Computed values

When gaseous SnH2F⁻ (singlet, anion of: fluorodihydridotin) is calculated with ωB97X-D3(BJ), the E_ZPE is 0.344 eV. We ran r2SCAN ΔSCF on r2SCAN+rVV10 geometries on a surface N atom (bonded to 2 H and Al, and to Mo of the adsorbate; accepting an H bond from N, donating 2 H bonds to N; 0.2 Å above the adsorbate-free surface's top heavy atom) beside intact adsorbed MoO2Cl2 on NH2/NH3-terminated AlN(0001) (3:1, one adsorbate on each top Al atom) (θ = 1.00 nm⁻²) (remark: its lab check passed, but had no case like this; the slab has an unscreened polarization field) and found that its N 1s core-level shift from the substrate line (final-state part only) is 0.30 eV. When Pca2₁ Hf0.5Zr0.5O2 with 6.25% Ga on cation sites and 3.12% F on anion sites (zero external stress, single Hf15Zr15Ga2O62F2 SQS cell, concerted ferroelectric switching by O migration across the cation layers via Pbcm) is calculated with DFT (r2SCAN) (remark: not checked against measurements), the switching barrier E_b is 147.7 meV per formula unit, the end-point energy difference of the switching path (final minus initial) at fixed dopant arrangement is -0.6 meV per formula unit and the P_sp (half the switching charge along c) is 72.3 μC/cm2. We ran r2SCAN ΔSCF on r2SCAN+rVV10 geometries on a C atom (in C14H17Ru; bonded to 2 C and Ru, and to Ru of the surface) of reacted Ru(EtCp)2 (split into C14H17Ru (on Al and Ru) and H (on Ru)) on bare RuAl(110) (coverage 1.00 per nm²) (remark: not checked against measurements; other products may be lower) and found that its C 1s binding energy shift relative to C bonded to H, 2 C and Ru in gas-phase Ru(EtCp)2 (1.43, 1.43 and 2.18 Å from its heavy neighbors), with the adsorbate-free surface's work function added is -0.77 eV, its initial-state part of the C 1s shift (relative to C bonded to H, 2 C and Ru in gaseous Ru(EtCp)2, 1.43, 1.43 and 2.18 Å from its heavy neighbours, after adding the adsorbate-free surface's work function) is 1.85 eV and its final-state (screening) part of the C 1s shift (relative to C bonded to H, 2 C and Ru in gaseous Ru(EtCp)2, 1.43, 1.43 and 2.18 Å from its heavy neighbours, after adding the adsorbate-free surface's work function) is -2.62 eV. When the bcc Mo(110) / about 10 Å of melt-quenched Ta / bcc Mo(110) junction (the lowest in energy of 2 small samples, listed from the bottom up, close-packed rows parallel) is calculated with RPBE (remark: the same calculation in r2SCAN missed its lab check; a learned potential made the glass; the film has at least partly crystallized), the W_sep (rigid) at the weakest rigid cut is 4.28 J/m2, the relaxed work of separation at the weakest rigid cut is 4.03 J/m2, the rigid work of separation (between the lower Mo and the Ta) is 5.24 J/m² and the rigid work of separation (between the Ta and the upper Mo) is 5.27 J/m². When an In atom (bonded to 4 O; 3.32 Å from the defect) at interstitial H (charge -1; as a hydroxyl; nearest metals In at 2.5 Å, Zn at 2.6 Å, In at 2.8 Å, Zn at 2.8 Å and Zn at 2.8 Å) in low-density a-InGaZnO4 (ρ = 4.75 g/cm³) is calculated with LAK on r2SCAN geometries (remark: such values missed their lab check, which had only other elements; a learned potential made the glass; metals trap two of the electrons, and in HSE06 such forms are almost never as stable as charge +1; includes a lasting rearrangement of the glass), the ¹¹⁵In NQCC (C_Q) is 375 MHz. We ran ωB97X-D3(BJ) on gaseous BF3(py) (name: trifluoro(pyridine)boron) and found that its E_ZPE is 2.867 eV. We ran rev-vdW-DF2 on H2O adsorbed on Al-terminated Al3Ti(110) and found that its minimum adsorbate–surface O–Al distance is 2.08 Å and its O–H bond distance in the adsorbate is 0.98 Å.